First-principles data

Within HSE06-D3(BJ)//r2SCAN+rVV10, the reaction SnH3* + H* → SnH2* + H2(g) (elimination from an adsorbed fragment; the group's H leaves with the other site's H) at neighbouring atoms of two dimers in one row (Ge-SnH3 and Ge-H) on 2×1-reconstructed Si(001), otherwise H-terminated (periodic surface cell, 2.36 nm²) (remark: not checked against measurements) is found to have a reaction energy to separated products at the most favourable site found of 0.51 eV.
Within CCSD(T)//ωB97X-D3(BJ), the dissociation of CH2NH2 into NH2CH and H in the gas phase (parent molecule: aminomethyl radical) (remark: not checked against measurements) is found to have a dissociation energy at 0 K of 3.09 eV.
Within PBE0-D3(BJ)//ωB97X-D3(BJ), the gas-phase DEA reaction PbH4 + e⁻ → PbH3⁻ + H (remark: not checked against measurements) is found to have a thermochemical threshold at 0 K of 0.61 eV.
Within GGA-PBEsol, polar orthorhombic (Pca21) ZrO2 ((001) film at 0% biaxial strain, single domain, axis 1 the long one and 3 along the polarization as counted from fluorite) (remark: not checked against measurements) is found to have an effective piezoelectric coefficient d33,f of a clamped film along the film normal of -4.30 pm/V.
tetragonal P42/nmc Hf0.5Zr0.5O2 with Sc substituting 6.25% of the cation sites and charge-compensating vacancies on 1.56% of the O sites (εxx = εyy = -2% referred to the polar phase's (111) plane, this phase's own lowest-energy orientation, one SQS realization, Hf15Zr15Sc2O63) was studied in r²SCAN (remark: not checked against measurements; the tetragonal cell is distorted, and is tetragonal only on average), where its min(apc, bpc, cpc) equals 5.094 angstrom, its intermediate edge length of the pseudocubic cell equals 5.098 angstrom and its longest cell edge in the pseudocubic setting equals 5.241 angstrom.
Within transition-state theory on r2SCAN+rVV10, the reaction Mo(CO)6 → Mo(CO)6* (between the inhibitors) at a full inhibitor layer of trimethylamine (bound by NMe3 → C3H8N* + ½ H2; 3.3 per nm²) on bare Mo(110) surface (surface cell area 1.54 nm², p = 10 Pa) (remark: not checked against measurements; from a constrained structure, not a true saddle; the top may be a constrained point on the way into the layer; with estimated vibrations) is found to have a log10 of the site-normalized net reaction rate in s⁻¹ at 150 °C, with competing channels neglected of 4.1, a log10 of the site-normalized net reaction rate in s⁻¹ at 250 °C, with competing channels neglected of 3.6 and a log10 of the site-normalized net reaction rate in s⁻¹ at 350 °C, with competing channels neglected of 2.9.
polar orthorhombic (Pca21) HfO2 with Te on 6.25% of the cation sites (stress-free, one quasi-random Hf30Te2O64 cell, uniform polarization reversal with the polar and spacer layers swapping roles) was studied in HSE06 on r2SCAN+rVV10 geometries (remark: not checked against measurements; may be too low, as this method's own top may lie elsewhere), where its energy barrier for polarization reversal equals 35.9 meV per formula unit.
A Co_i center in 4H-SiC (4H polytype, charge 0, spin 1/2, about Cs symmetry, nucleus: C with 4 Si at 1.82 to 1.99 Å and 1 Co at 1.98 Å, 1.98 Å from the atom with the most spin, mean of 2 alike) was studied in r2SCAN on HSE06 geometries (remark: this charge is never the stable one), where its site spin magnetisation (Voronoi-cell integration) equals 0.072 electrons.
An O atom (bonded to 2 In, 1 Ga and 1 Zn; to 2 In and 1 Ga without the defect; 3.44 Å from the defect) at an O vacancy holding two H (charge +2; as one H on metal and a hydroxyl; the missing O was bonded to 2 In, 1 Ga and 1 Zn; nearest metals In at 1.6 Å, Ga at 2.4 Å, In at 2.5 Å, Zn at 2.8 Å and In at 3.7 Å) in amorphous In-Ga-Zn oxide (In:Ga:Zn = 4:1:1) was studied in r²SCAN (remark: not checked against measurements; a learned potential made the glass; without the cell's charged background, about 0.2 eV higher per unit of positive charge; with the core hole its sign may differ), where its initial-state O 1s core-level shift (CLS) from the mean O binding energy in the defect-free film equals 0.99 eV and its initial-state O 1s core-level shift (CLS) from the same atom's binding energy in the pristine structure equals 0.97 eV.
hexagonal WC in P-6m2 ((11-20) single crystal, in-plane transport perpendicular to [0001], fully diffuse surface scattering (p = 0)) was studied in r2SCAN + a Boltzmann size-effect model (remark: not checked against measurements; its bulk resistivity comes from a calculation that missed its lab check), where its square-wire resistivity at 295 K and 5 nm linewidth equals 55.8 μΩ cm, its square-wire resistivity at 295 K and 10 nm linewidth equals 34.9 μΩ cm and its square-wire resistivity at 295 K and 20 nm linewidth equals 23.8 μΩ cm.
one Pd atom on a perfect, vacancy-free 1H-WSe2 ML sheet (freestanding) was studied in rev-vdW-DF2 on r2SCAN+rVV10 geometries (remark: the same calculation in r2SCAN+rVV10 missed its lab check), where its maximum binding energy over all sites, relative to the free atom (positive = bound) equals 1.96 eV and its transition-state energy relative to the isolated atom, for passage through the sheet equals 1.77 eV.
An In atom (with a share of the trapped electrons; neighbours O at 2.13, 2.23, 2.26, 2.26 and 2.31 Å; nearest metal In at 2.75 Å; 2.09 Å from the defect) at an O vacancy holding one H (charge -1; as H on metal; the missing O was bonded to 3 In; nearest metals In at 1.4 Å, In at 2.1 Å, In at 2.3 Å, Zn at 2.9 Å and Zn at 3.3 Å) in amorphous In-Ga-Zn-O (In:Ga:Zn = 4:2:3) was studied in r²SCAN (remark: such values missed their lab check, which had only other elements; a learned potential made the glass; it may ionize in a larger cell; metals trap two of the electrons, and in HSE06 such forms are almost never as stable as charge +1), where its ¹¹⁵In quadrupolar coupling constant C_Q equals 179 MHz and its quadrupolar asymmetry parameter ηQ equals 0.28.
Within ωB97X-D3(BJ), gaseous Cu(NH2)2⁻ (singlet, anion of: diamidocopper) is found to have a Hirshfeld partial charge on copper of 0.08 e and a q_Hirshfeld per amido ligand of -0.54 e.
Within scalar-relativistic r2SCAN, an isolated P⁰–Tc⁰ atom pair (lowest electronic state found, positive when Tc carries the partial positive charge) is found to have a dipole moment with the atoms 0.2 Å apart of -0.07 D, a dipole moment with the atoms 0.25 Å apart of -1.31 D, a dipole moment with the atoms 0.3 Å apart of -2.31 D, a dipole moment with the atoms 0.35 Å apart of -0.52 D, a dipole moment with the atoms 0.4 Å apart of -2.64 D and a dipole moment with the atoms 0.45 Å apart of -2.56 D.
The reaction Cl(g) → Cl(surface) on initially clean Al(111) after adsorption of 4.8 Cl atoms per nm² (0.83 nm^2 surface supercell) was studied in rev-vdW-DF2//r2SCAN+rVV10 (remark: r2SCAN+rVV10 missed its lab check; a rebuilt layer, which a real surface needn't reach), where its mean reaction energy between zero coverage and this coverage equals -3.58 eV.
Within spin-polarized r2SCAN+rVV10 on geometries relaxed without spin, a short-circuited WN(0001)/Hf0.5Zr0.5O2(001)/WN(0001) capacitor with a polar Pca2_1 film and W-terminated electrodes (8-cation-layer film, cation-ordered, WN electrodes (NiAs structure) strained to the film's lattice, monodomain, sharp interfaces, polarization referenced to the cubic fluorite phase) (remark: the same calculation in HSE06 missed its lab check; the electrode is strained by up to 7.2%) is found to have an electron barrier Φe at the interface with negative bound polarization charge of 2.12 eV, a φBn at the interface where P points from the film into the electrode of 2.05 eV, a hole Schottky barrier height with polarization pointing away from the interface of 2.50 eV and a hole barrier Φh at the interface with positive bound polarization charge of 2.57 eV.
ZnCl2 adsorption on fluorinated bixbyite In2O3(111), F coverage 10.1 nm⁻² (non-dissociative adsorption, θ = 0.56 nm⁻²) was studied in rev-vdW-DF2//r2SCAN+rVV10 (remark: not checked against measurements; one of several forms of this termination), where its energy of adsorption, negative when adsorption is favorable equals -1.58 eV.
the gas-phase reaction Ti(SiCl3)Cl3 → TiCl3 + SiCl3 was studied in PBE0-D3(BJ) (remark: not checked against measurements), where its bond dissociation enthalpy (BDE) at 298 K equals 161.9 kJ mol⁻¹ and its reaction entropy at 298 K and 1 bar equals 182 J/(mol K).
the gas-phase dissociation Rh(allyl)(CO)3 → Rh(allyl)(CO)2 + CO was studied in ωB97M-V//ωB97X-D3(BJ) (remark: not checked against measurements), where its dissociation energy at 0 K equals 0.31 eV.
A C atom (bonded to O and 2 C, and to Rh of the surface; C-O 1.40 Å, C-C 1.44 to 1.51 Å, C-surface Rh 2.08 Å) of intact adsorbed hexafluoroacetylacetone (enol) on bare Rh(111) (coverage 1.01 per nm²) was studied in PBEsol ΔSCF on r2SCAN+rVV10 geometries (remark: not checked against measurements), where its core-level C 1s binding-energy shift (relative to C bonded to O and 2 C in gaseous Hhfac, 1.31, 1.36 and 1.52 Å from its heavy neighbours, after adding the adsorbate-free surface's work function) equals -2.95 eV.
Within rev-vdW-DF2 on r2SCAN+rVV10 geometries, one Pb atom on unsupported perfect graphene (remark: the same calculation in r2SCAN+rVV10 missed its lab check) is found to have a maximum binding energy over all sites, relative to the free atom (positive = bound) of 0.47 eV and a transition-state energy relative to the isolated atom, for passage through the sheet of 12.12 eV.
Within harmonic transition-state theory on optB88-vdW//rev-vdW-DF2, the reaction WF6* + BH2* → WF5* + BH2F* on W(110) (remark: the same calculation in rev-vdW-DF2 missed its lab check on barriers; an adsorbed state has a lower form, perhaps behind a barrier; the path may rise further; only an estimate, as no saddle converged; further bonds break past the saddle) is found to have a log10 of the forward reaction rate per site in s⁻¹ at unit coverages and 200 °C of 7.8, a log10 of the forward reaction rate per site in s⁻¹ at unit coverages and 300 °C of 8.5 and a log10 of the forward reaction rate per site in s⁻¹ at unit coverages and 400 °C of 9.0.
Within ωB97M-V//ωB97X-D3(BJ), the gas-phase formation of InH(CH3)2 and SiHCl2CH3 from In(CH3)3 and SiH2Cl2 via ligand exchange (remark: not checked against measurements) is found to have a heat of reaction ΔH at 298 K of -41.4 kJ mol⁻¹, a free enthalpy of reaction ΔrG at 100 °C and 1 bar of -39.1 kJ mol⁻¹, a free enthalpy of reaction ΔrG at 200 °C and 1 bar of -39.2 kJ mol⁻¹, a free enthalpy of reaction ΔrG at 300 °C and 1 bar of -39.4 kJ mol⁻¹ and a free enthalpy of reaction ΔrG at 400 °C and 1 bar of -39.7 kJ mol⁻¹.
Within HISS, interstitial H in amorphous In-Ga oxide (In:Ga = 1:1) (180-atom sample no. 8, Fermi level at the conduction band minimum, against ½H2) (remark: a learned potential made the glass; not checked against measurements) is found to have a ΔEf of the most stable configuration among the sites, q = +1 of -0.86 eV, an energy of formation at the most favourable site (charge -1, only the hydride included at -1) of 0.81 eV and a minimum formation energy across sites in the -1 charge state (O–H configuration with two electrons trapped nearby) of 0.54 eV.
the gas-phase reaction SiH3(CH2tBu) → SiH3 + CH2tBu was studied in PBE0-D3(BJ), where its Si-C bond length to the leaving ligand in the reactant equals 1.881 angstrom, its Σ(Wiberg-Mayer bond orders) to the leaving ligand equals 0.94, its relaxed force constant of the dissociating bond equals 273 N/m, its Bader charge of the leaving ligand in the reactant equals -0.67 e and its electronic dissociation energy to unrelaxed fragments equals 397 kJ mol⁻¹.
Within r²SCAN, indium-doped wurtzite AlN (16.7% of cation sites) (film orientation (0001), +1% biaxial strain, Al40In8N48 simulation cell, one quasi-random structure) (remark: not checked against measurements) is found to have a static dielectric constant perpendicular to c at fixed strain of 8.64 and an ε33^S (static) of 10.02.
Within r2SCAN with HSE06 band edges + a polaron self-interaction correction, a Br_O center in rutile TiO2 (remark: this method missed its lab check on levels) is found to have a zero-phonon line for hole capture in charge state 0 of 3.21 eV, a relaxation energy E_rel (hole capture, initial charge 0) of 0.62 eV, a mean energy of the phonons coupled to hole capture by a centre of charge 0 of 80 meV, a lower limit of the Huang-Rhys parameter for hole capture at q = 0 of 7.7, a classical activation energy for non-radiative capture of a hole by the defect with charge 0 of 2.72 eV and a 300 K emission peak width (FWHM) for capture of a VBM hole by the 0 charge state of 0.55 eV.
The reaction [CH3S]* + MoCl5 → Cl* + [CH3S]MoCl4 at a full inhibitor layer of methanethiol (bound by MeSH + OH* → CH3S* + H2O; 4.5 per nm²), less one molecule per cell, on a-Al2O3 with a surface OH coverage of 7.2 per nm² (surface cell area 1.11 nm², p = 10 Pa) was studied in transition-state theory on rev-vdW-DF2//r2SCAN+rVV10 (remark: not checked against measurements; an unconfirmed saddle; one patch of a glass that a learned potential made; the slab has a lower form; with estimated vibrations), where its log10 of the site-normalized net reaction rate in s⁻¹ at 250 °C, with competing channels neglected equals 4.1, its log10 of the site-normalized net reaction rate in s⁻¹ at 400 °C, with competing channels neglected equals 4.1 and its log10 of the site-normalized net reaction rate in s⁻¹ at 550 °C, with competing channels neglected equals 3.8.
Ru in Fm-3m (tensile axis ∥ [111], all other σij = 0) was studied in GGA-PBEsol, where its true stress at 1% elongation equals 6.11 GPa and its true stress at 2.5% elongation equals 14.6 GPa.
Within a collision-limit estimate on r2SCAN-D4//PBE0-D3(BJ), the gas-phase reaction InMe2(NMe2) → InMe(NMe2) + Me (remark: not checked against measurements) is found to have a log10 of the upper-bound first-order rate constant (s⁻¹) in the high-pressure limit at 200 °C of -8.2, a log10 of the upper-bound first-order rate constant (s⁻¹) in the high-pressure limit at 300 °C of -3.5 and a log10 of the upper-bound first-order rate constant (s⁻¹) in the high-pressure limit at 400 °C of -0.3.
the P21/c monoclinic phase of Hf0.5Zr0.5O2 with Eu dopants at 18.8% of cation sites and charge-neutralizing O vacancies at 4.69% of sites (fully relaxed, single Hf13Zr13Eu6O61 SQS) was studied in r2SCAN+rVV10, where its effective coordination of Eu atoms equals 6.6, its mean bond distance of Eu to its bonded neighbours equals 2.323 angstrom, its effective coordination of Hf atoms equals 6.6, its mean bond distance of Hf to its bonded neighbours equals 2.128 angstrom, its effective coordination of Zr atoms equals 6.2 and its mean bond distance of Zr to its bonded neighbours equals 2.123 angstrom.
gaseous ZrOF⁻ (singlet, anion of: fluorooxozirconium) was studied in ωB97X-D3(BJ), where its Zr–O distance equals 1.756 angstrom, its Zr–F distance equals 1.962 angstrom and its fluorine–zirconium–oxygen angle equals 110 °.